Computed values

rev-vdW-DF2 predicts that an adatom of Au on free-standing monolayer WSe2 (2H) under 4% biaxial tension has a most stable charge with Fermi level in mid gap of 0.00 e.
dielectric-dependent range-separated hybrid r²SCAN gives OH on S's site in free-standing monolayer WSSe (Janus 2H) a most stable charge with Fermi level in mid gap of 1 e, a highest stable charge of 1 e and a lowest stable charge of -1 e.